compound & symmetry & case & functional & remark & ionization potential [eV] \\
\hline
beta-Cu2HgI4 & I-42m & (101) surface, 5.6 Å film & DFT (PBE) & - & 5.3 \\
ordered Sn$_{0.25}$Ge$_{0.75}$S$_{0.375}$Se$_{0.625}$ & Pm & two-dimensional crystal, 1 layer & DFT-LDA & - & 4.7 \\
ordered Ga$_{0.5}$In$_{0.5}$As$_{0.5}$Sb$_{0.5}$(11-20) surface & P3m1 & 6.5 Å film & HSE06 hybrid DFT & - & 5.4 \\
Sc2O3 & R-3 & (11-20) surface, 5.4 Å film & DFT (PBE) & - & 5.6 \\
lithium thiogallate (LiGaS$_{2}$) & Pmn2$_{1}$ & (100) slab, 17.1 Å film & r2SCAN meta-GGA & - & 6.3 \\
ordered Sc$_{0.5}$In$_{0.5}$N(010) surface & Pmmn & 6.9 Å film & DFT (PBE) & - & 4.0 \\
PbCdSSe(11-20) surface & R3m & 4.2 Å film & BLYP & - & 5.0 \\
InGaS2 & - & sheet & DFT-LDA & - & 6.4 \\
tantala (Ta$_{2}$O$_{5}$) & Cmmm & (010) slab, 13.1 Å film & DFT (PBE) & - & 5.6 \\
TiS3 & P21/m & sheet, 3 layers & HSE06 hybrid DFT & doubtful: the run may have ended in a false, metastable or unconverged electronic or spin state & 5.9 \\
lautite (CuAsS) & - & (010) slab, 5.6 Å film & DFT (PBEsol) & - & 5.0 \\
InAlSbAs & P3m1 & (11-20) surface, 15.3 Å film & PBEsol0 & - & 5.6 \\